DFT results

C6F4Cl2 [P21/c] by optB88-vdW => mean electron mass 0.72 electron masses